Computed values

r2SCAN+rVV10 run on a shorted capacitor of polar (Pca21) Hf0.5Zr0.5O2 (001) between W(110) electrodes, 8 cation planes thick, ordered alloy, bcc W strained to fit the film, abrupt single-domain model, polarization counted from cubic fluorite, with 1/2 O added and 1/2 H added for each outermost cation at its top interface, at the top electrode (remark: this method missed its lab check; includes any change in the interface's bonding) finished: change in the electron barrier on polarization switching (pointing away from the electrode minus toward it) = -0.06 eV, effective screening length = -0.005 Å
RPBE on r2SCAN+rVV10 geometries run on orthorhombic (Pca2_1) ZrO2(001) ferroelectric capacitor with W(110) electrodes at zero bias, 8 cation planes thick, bcc W strained to fit the film, abrupt single-domain model, polarization counted from cubic fluorite, with 1/2 O added and 1/2 H added for each outermost cation at its top interface, at the top electrode (remark: the same calculation in r2SCAN+rVV10 missed its lab check; includes any change in the interface's bonding) finished: change in the electron barrier on polarization switching (pointing away from the electrode minus toward it) = 0.05 eV
spin-polarized r2SCAN+rVV10 on geometries relaxed without spin run on short-circuited metal-ferroelectric-metal capacitor with (001)-oriented Pca21 Hf0.5Zr0.5O2 and RuAl(110) electrodes, 8 cation planes thick, ordered alloy, CsCl-type RuAl strained to fit the film, abrupt single-domain model, polarization counted from cubic fluorite, with 1/2 H added for each outermost cation at its top interface, at the top electrode (remark: the same calculation in r2SCAN+rVV10 missed its lab check; includes any change in the interface's bonding) finished: change in the electron barrier on polarization switching (pointing away from the electrode minus toward it) = -0.43 eV
LDA on r2SCAN+rVV10 geometries run on orthorhombic (Pca2_1) ZrO2(111) ferroelectric capacitor with Ru(0001) electrodes at zero bias, 6 cation planes thick, hcp Ru strained to fit the film, abrupt single-domain model, polarization counted from cubic fluorite, with 1 O added for each outermost cation at its top interface, at the top electrode (remark: the same calculation in r2SCAN+rVV10 missed its lab check; includes any change in the interface's bonding) finished: change in the electron barrier on polarization switching (pointing away from the electrode minus toward it) = 0.29 eV
r2SCAN+rVV10 run on orthorhombic (Pca2_1) HfO2(001) ferroelectric capacitor with Rh(111) electrodes at zero bias, 8 cation layers thick, fcc Rh strained to match the film, abrupt interfaces, single domain, polarization referenced to cubic fluorite (remark: this method missed its lab check; the electrode is strained by up to 5.8%; includes any change in the interface's bonding) finished: change in the electron barrier on polarization switching (pointing away from the electrode minus toward it) = -0.70 eV, effective screening length = -0.050 Å
TASK on r2SCAN+rVV10 geometries run on short-circuited IrO2(100)/Pca2_1-Hf0.5Zr0.5O2(001)/IrO2(100) heterostructure with each electrode terminated by its O plane, 8 cation planes thick, ordered alloy, rutile IrO2 strained to fit the film, abrupt single-domain model, polarization counted from cubic fluorite, with 1/2 O removed for each outermost cation at its top interface, at the bottom electrode (remark: the same calculation in r2SCAN+rVV10 missed its lab check; an electrode reconstructed; includes any change in the interface's bonding) finished: change in the electron barrier on polarization switching (pointing away from the electrode minus toward it) = 2.35 eV
r2SCAN+rVV10 run on slab of Pca2_1 Hf0.5Zr0.5O2(111) in contact on both sides with the (111) surface of short-circuited rhodium electrodes, 6 cation planes thick, ordered alloy, fcc Rh strained to fit the film, abrupt single-domain model, polarization counted from cubic fluorite, with 1/2 N added for each outermost cation at its top interface, at the top electrode (remark: this method missed its lab check; includes any change in the interface's bonding) finished: change in the electron barrier on polarization switching (pointing away from the electrode minus toward it) = 0.31 eV, effective screening length = 0.045 Å
PBEsol with a finer k-mesh on r2SCAN+rVV10 geometries run on a shorted capacitor of polar (Pca21) Hf0.5Zr0.5O2 (001) between Si-ended CoSi2(001) electrodes, 8 cation planes thick, ordered alloy, fluorite-type CoSi2 strained to fit the film, abrupt single-domain model, polarization counted from cubic fluorite, with 1/2 H added for each outermost cation at its top interface, at the top electrode (remark: the same calculation in r2SCAN+rVV10 missed its lab check; the electrode is strained by up to 5.1%; includes any change in the interface's bonding) finished: change in the electron barrier on polarization switching (pointing away from the electrode minus toward it) = 0.25 eV